First-principles data

We ran HISS on a (110) slab of tetragonal Co1 Fe2 Ni2 Pt1 in P4mm (5.5 Å film) and found that its net magnetic moment μ is 1.76 μB per atom.

We ran DFT-r2SCAN on tetragonal Ag1 As8 Ba4 Cu4 Li3 in I-42m and found that its theoretical density is 6.042 g/cc, its average nearest-neighbor distance is 2.726 Å, its length of lattice vector a is 6.359 Å, its unit-cell edge length c is 20.82 Å, its Ag–neighbour distance averaged over the 4 closest atoms is 2.728 Å and its Li–neighbour distance averaged over the 4 closest atoms is 2.698 Å.

We ran PET-MAD-S 1.6 (machine-learned potential) on a (101) slab of tetragonal Cu1 Nb2 in I4/mcm (13.3 Å film) and found that its E_surf is 2.32 J/m2.

We ran DFT-r2SCAN on Sr substituting for La (site 1 of 2) in MgLa3In12 in P4/mmm (1 in 6) and found that its ΔE_sub is 0.92 eV.

We ran HSEsol on a (100) slab of tetragonal Pd7 V1 in I4/mmm (7.7 Å film) and found that its WF is 5.03 eV.

When monoclinic Al1 In1 Pd3 Pt3 in C2/m is calculated with SevenNet-0 (machine-learned potential), the v_t (polycrystal) is 1.855 km/s and the Θ_D (elastic) is 248.3 K.

We ran DFT-PBEsol on rhombohedral Bi1 La2 S1 in R-3m and found that its formation energy per atom is -1.59 eV atom⁻¹.

We ran rVV10 on the point defect V_Te^{0} (2-fold site) in monoclinic As2 Te5 in C2/m (35-atom cell) and found that its near-Fermi-level density of states (DOS, window half-width ≈ 0.4 eV) is 0.317 states/eV per atom.